Crystal	Symmetry	Case	Method	E_vac − E_VBM [eV]
AgGaSTe	Cc	(010) surface, 12.7 Å film	r2SCAN	5.6